Calculated properties

PdNi5 (P-62m, hexagonal)
functional: MEAM (force field)
remark: without LO-TO splitting
top zone-centre optical mode: 281 cm⁻¹

Mn2Fe4Ni (R-3m)
functional: MACE-MPA-0 (machine-learned potential)
remark: without LO-TO splitting
top zone-centre optical mode: 210 cm⁻¹

YMnFeSi2 (I-4m2, tetragonal)
functional: DFT (PBEsol)
remark: without LO-TO splitting
top zone-centre optical mode: 419 cm⁻¹

La3Rh2AgIn3 (P-62m, hexagonal)
functional: PET-MAD-S 1.6 (machine-learned potential)
remark: without LO-TO splitting
top zone-centre optical mode: 165 cm⁻¹

RbAlSbH (R3m)
functional: DFT (PBEsol)
remark: without LO-TO splitting
top zone-centre optical mode: 1551 cm⁻¹

Sc3Ir2In3 (P-62m, hexagonal)
functional: PET-OMAD-S (machine-learned potential)
remark: without LO-TO splitting
top zone-centre optical mode: 255 cm⁻¹

Bi2SO6 (C2/c, monoclinic)
functional: MACE-MPA-0 (machine-learned potential)
remark: without LO-TO splitting
top zone-centre optical mode: 1047 cm⁻¹

BaAu3Bi3 (P63/m, hexagonal)
functional: DFT (PBEsol)
remark: without LO-TO splitting
top zone-centre optical mode: 113 cm⁻¹

PdAuAl4 (P4/mmm, tetragonal)
functional: MACE-MPA-0 (machine-learned potential)
remark: without LO-TO splitting
top zone-centre optical mode: 294 cm⁻¹

Sr2TiPtO6 (I4/m, tetragonal)
functional: SevenNet-0+D3(BJ) (machine-learned potential)
remark: without LO-TO splitting
top zone-centre optical mode: 824 cm⁻¹

Zr4S7Se (Cm, monoclinic)
functional: PET-OMat-S+D3(BJ) (machine-learned potential)
remark: without LO-TO splitting
top zone-centre optical mode: 329 cm⁻¹

CaMgTaN3 (P21/m, monoclinic)
functional: PET-MAD-S 1.6 (machine-learned potential)
remark: without LO-TO splitting
top zone-centre optical mode: 740 cm⁻¹